{"compound": "In3O5", "space_group": "P3", "method": "r2SCAN", "remark": "the magnetic order is undecided", "largest atomic moment [μB]": 0.41, "magnetisation [T]": 0.04, "size of the spin polarisation at Fermi level [%]": 95, "lead of parallel spins over the best other order [meV per magnetic atom]": 0.0}
{"compound": "Y3Al3V2O12", "space_group": "Ia-3d", "method": "r²SCAN+U", "remark": "the magnetic order is undecided", "largest atomic moment [μB]": 1.56, "magnetisation [T]": 0.21, "lead of parallel spins over the best other order [meV per magnetic atom]": 0.0}